Computed values

When a surface Co atom (bonded to 9 Co, and to O of the adsorbate; 0.1 Å above the adsorbate-free surface's top heavy atom; one of 3 alike) beside adsorbed atomic O on pristine cobalt (0001) substrate (coverage = 1.19/nm2) is calculated with r2SCAN ΔSCF on r2SCAN+rVV10 geometries (remark: its calibration, in a metal, may not carry over; about the mean of a spin-split line), the core-level Co 2p3/2 binding energy (from the Fermi level, calibrated to one measured line) is 778.44 eV. We ran r2SCAN ΔSCF on r2SCAN+rVV10 geometries on a surface Co atom (bonded to H and 7 Si; 0.5 Å below the adsorbate-free surface's top heavy atom) beside reacted SiH4 (split into SiH3 (on Co) and H (on Co and Si)) on clean CoSi2(111) with the surface stacking sequence Si/Co/Si (coverage = 0.91/nm2) (remark: its lab check passed, but had no case like this; its calibration, in a metal, may not carry over; other products may be lower) and found that its core-level Co 2p3/2 binding energy (from the Fermi level, calibrated to one measured line) is 778.43 eV.